## PbSnSe2 (space group #129)
GGA-PBEsol results
remark: doubtful: it includes the strain energy of another functional's geometry
E_form: -0.5 eV atom⁻¹

## GeSi2 (space group #12)
LDA results
remark: doubtful: it includes the strain energy of another functional's geometry
E_form: 0.0 eV atom⁻¹

## Sn4Se3S5 (space group #8)
PBE+D3(BJ) results
E_form: -0.5 eV atom⁻¹

## La2ScAlO6 (space group #148)
BLYP results
remark: doubtful: it includes the strain energy of another functional's geometry
E_form: -3.5 eV atom⁻¹

## WMoN2 (space group #58)
PET-OMAD-S (machine-learned potential) results
E_form: -0.5 eV atom⁻¹

## Ba3SrSi8 (space group #155)
PBE+D3 results
remark: doubtful: it includes the strain energy of another functional's geometry
E_form: -0.4 eV atom⁻¹

## Ti3GeO8 (space group #71)
LAK results
remark: doubtful: it includes the strain energy of another functional's geometry
E_form: -3.0 eV atom⁻¹

## As2O3 (space group #43), atomically thin sheet, 1 layer
PBE+D3(BJ) results
E_form: -1.1 eV atom⁻¹

## Y3I2Cl, atomically thin sheet
r²SCAN results
E_form: -1.3 eV atom⁻¹

## InGa2N3 (space group #8)
PET-OMAD-S (machine-learned potential) results
E_form: -0.4 eV atom⁻¹

## HfSn3S4Se2Te2, atomically thin sheet
GGA-PBE results
E_form: -0.5 eV atom⁻¹

## Ni23B6 (space group Fm-3m)
PET-OMat-S (machine-learned potential) results
E_form: -0.2 eV atom⁻¹

## Al4PAs3 (space group Cm)
GGA-PBEsol results
E_form: -0.5 eV atom⁻¹

## K2MgZnF6 (space group #225)
GGA-PBE results
E_form: -2.9 eV atom⁻¹

## PtPdCo2Si2Ge2 (space group #6)
GGA-PBE results
E_form: -0.4 eV atom⁻¹

## Ga2Al2Se3S (space group #156)
optB88-vdW results
remark: doubtful: it includes the strain energy of another functional's geometry
E_form: -0.8 eV atom⁻¹

## InB2Al3N6 (space group P1)
LDA results
remark: doubtful: it includes the strain energy of another functional's geometry
E_form: -1.1 eV atom⁻¹

## Pt5S7Se3 (space group #156)
MS2 results
remark: doubtful: it includes the strain energy of another functional's geometry
E_form: -0.3 eV atom⁻¹

## Cd3Mg2ZnS4Se2 (space group #156)
GGA-PBE results
E_form: -0.9 eV atom⁻¹

## Sn3GeO8 (space group I-42m)
LDA results
E_form: -1.8 eV atom⁻¹

## InGaScAlO6 (space group #8)
LDA results
remark: doubtful: it includes the strain energy of another functional's geometry
E_form: -2.7 eV atom⁻¹

## Th3Co3SnPb2 (space group #38)
GGA-PBEsol results
E_form: -0.4 eV atom⁻¹

## Fe6AlInC2 (space group Fm-3m)
AM05 results
E_form: -0.1 eV atom⁻¹

## SnGeSb4Te8 (space group #12), atomically thin sheet, 1 layer
PET-MAD-S 1.6 (machine-learned potential) results
remark: doubtful: it includes the strain energy of another functional's geometry
E_form: -0.1 eV atom⁻¹